Simulation summary

Compound, System, Functional, Remark, Activation energy E_a (reference: reactants adsorbed separately) [eV]
reaction Ir(EtCp)(chd)* + O* → Ir(chd)* + cyclo[C(CH2CH3)(O)CHCHCHCH]* on Ir(111) precovered with 7.4 O per nm², "1.61 nm² cell, chd: 1,3-cyclohexadiene", optB88-vdW//rev-vdW-DF2, "the same calculation in rev-vdW-DF2 missed its lab check on clean surfaces' barriers; includes a transfer of charge that depends on the cell, and is probably overstated; an adsorbed state may be short-lived; the path may rise further; only an estimate, as no saddle converged", 1.43